DFT results

DFT-HSE06 run on BN (space group F-43m), F on N's site, neutral (remark: from a small supercell, whose images affect the defect strongly) finished: distance from F to B (the nearest B) = 1.52 Å, distance from F to B (the 2nd to 4th nearest B) = 1.93 Å